First-principles data

crystal, case, functional, remark, excess stress per surface in the direction of the 5.06 Å cell edge (positive values tensile) [N/m], excess stress per surface transverse to the 5.06 Å cell edge (positive values tensile) [N/m], absolute in-plane excess shear stress per surface parallel to the 5.06 Å cell edge [N/m]
"freestanding (101)-oriented ZrO2 thin film 8 cation layers thick, cut from the ferroelectric orthorhombic Pca2_1 phase", "polar c axis, coverage of 3 NH3 per 37 Å² on each face", r²SCAN+rVV10, not checked against measurements; includes the effect of the field from its faces' net charge; it may have no barrier to the lower form; only metastable, -2.54, -0.49, 1.49
a free-standing (110) film of 2 cation layers cut from tetragonal (P42/nmc) Hf0.5Zr0.5O2, "indexed on a 3.6 × 3.6 × 5.2 Å cell, Hf and Zr in alternate planes, with 2 × (O replaced by 2 F) on each face per 26 Å² cell", r²SCAN+rVV10, "not checked against measurements; the film left that phase as it relaxed, and what it became depends on the search", -0.61, -2.37, 0.00